Compound; Method; Result
(10-14) ruthenium grain boundary in its second structural form with S occupying the spacious substitutional site; PET-MAD (a learned potential, grain ang: 18, relaxed ang: 14); "grain boundary segregation energy per defect -0.32 eV; grain boundary excess energy 1.39 J/m^2; excess volume per unit area 0.817 angstrom"
Σ9(114) Cu with S_Cu at the tight GB site; r2SCAN (on a learned potential's structure, coarse mesh); grain boundary segregation energy per defect -0.0471 eV
Σ5(310) grain boundary in Cu with C in hole 1 and C in hole 3 and C for its roomy atom, in a 3-fold cell; PET-MAD (a learned potential); "grain boundary segregation energy per defect -0.855 eV; grain boundary excess energy 0.271 J/m^2; excess volume per unit area 0.680 angstrom"